First-principles data

formula; case; method; remark; nearest-neighbor Ca-C distance (charge state +2) [angstrom]; Ca off-site displacement, q = +2 [angstrom]
β-carborundum; Ca_Si defect; hybrid DFT (HSE06); this charge state isn't settled; 2.27; 0.01